We ran DFT-PBEsol on orthorhombic In₂Ga₂Se₃S (space group Fmm2, #42) (remark: doubtful: the cell and its end members may not have kept one structure) and found that its E_mix (ref. InGaSe₂ and InGaS₂, both I4/mcm) is 2.649 meV atom⁻¹.
We ran DFT-r2SCAN on orthorhombic InGaSeS (space group Ima2, #46) (remark: doubtful: the cell and its end members may not have kept one structure) and found that its E_mix (ref. InGaSe₂ and InGaS₂, both I4/mcm) is 3.247 meV atom⁻¹.
When In2Ga2SeS3 (space group Fmm2) is calculated with DFT-r2SCAN (remark: doubtful: the cell and its end members may not have kept one structure), the E_mix (ref. InGaSe₂ and InGaS₂, both I4/mcm) is 2.923 meV atom⁻¹.